Calculated properties

* Pt2S3 (R-3m, No. 166), P = 1.5 GPa: r²SCAN+D3(BJ) DOS near E_F (about ±0.2 eV) 0.212 states/eV per atom
* PtRhScMg (P-42m, No. 111): LAK (remark: doubtful: it includes the strain energy of another functional's geometry) configurational energy (F-43m ordering taken as zero) -2.958 meV/atom
* MgMn3SeTe3 (Amm2): GAM (remark: not the ground state) hole conductivity effective mass (directional harmonic mean) 0.261 mₑ, largest on-site spin moment 4.498 Bohr magnetons
* Li4Au4Pt (I4/mmm, No. 139): r2SCAN computed E_g 0.0 eV
* Au3PSe4 (I-42m, No. 121): PET-OMAD-S (machine-learned potential) (remark: without LO-TO splitting) ω_max(Γ) 333 cm⁻¹
* WSBr4 (P-1, No. 2): MS0 50th-percentile optical transition energy 3.956 eV
* Ga2Au5Ca (Immm, No. 71): PBEsol enthalpy of formation -0.4 eV atom⁻¹
* PtPdV (Pmmn, No. 59): HSE06 (remark: doubtful: it includes the strain energy of another functional's geometry) configurational energy (Pmmm ordering taken as zero) 0.263 meV/atom